First-principles data

Task: estimate the r2SCAN+rVV10//rev-vdW-DF2 result for CH3CHCH2* → CH3CHCH* + H* on Ir(100) (remark: the same calculation in rev-vdW-DF2 missed its lab check).
Answer: energy barrier for the surface reaction from the adsorbed initial state 0.27 eV and saddle-point energy with respect to the gaseous reactant -1.69 eV

Task: estimate the rev-vdW-DF2 result for the reaction Ru(CH3)Cp(CO)2* → Ru(CH2)Cp(CO)2* + H* on Ru(0001) precovered with 7.5 NH per nm² (cell cross-section 1.59 nm^2) (remark: this method missed its lab check on clean surfaces' barriers; the layer has a lower arrangement that the search missed).
Answer: energy barrier for the surface reaction from the adsorbed initial state 1.02 eV, saddle-point energy with respect to the gaseous reactant -1.15 eV and coverage-induced shift of the transition-state energy from its clean-surface value, both relative to the gas phase 1.37 eV